First-principles data

Zr6C4NO (C2/m)
functional: r2SCAN
atomic volume: 12.8 Å³/atom

HfZr3Se4H8 (R3m)
functional: PBEsol
atomic volume: 11.9 Å³/atom

RaI4 (P-1)
functional: r2SCAN
atomic volume: 46.2 Å³/atom

MgCuO2 (P4/mmm)
functional: PBEsol
atomic volume: 9.2 Å³/atom

In2BiS (Fddd)
functional: PBEsol
atomic volume: 26.0 Å³/atom

NaLiMnBr2Cl2 (Pm)
functional: r2SCAN
atomic volume: 24.0 Å³/atom

Au7In2Ga2 (C2/m)
functional: HSE06
atomic volume: 20.0 Å³/atom

Cd2GeSiP4 (I-4)
functional: PBEsol
atomic volume: 21.6 Å³/atom

Ca2Pd2Cu (Fdd2)
functional: SevenNet-0 (machine-learned potential)
atomic volume: 21.3 Å³/atom

HfSb3 (Cmcm)
functional: r2SCAN
atomic volume: 24.7 Å³/atom

RbNaMg2Bi2 (P4mm)
functional: SCAN
atomic volume: 33.7 Å³/atom

MgIn2As2 (P63/mmc)
functional: r2SCAN
atomic volume: 24.9 Å³/atom

Sc4Co3RuC8 (I-42m)
functional: SevenNet-0 (machine-learned potential)
atomic volume: 10.6 Å³/atom

LiCu3ZrSe4 (P-43m)
functional: TM
atomic volume: 21.1 Å³/atom

BaSrCa2Cu2N2 (Amm2)
functional: vdW-DF3-opt1
atomic volume: 21.6 Å³/atom

NbMo3W2CN5 (Pm)
functional: PET-MAD-S 1.6 (machine-learned potential)
atomic volume: 10.3 Å³/atom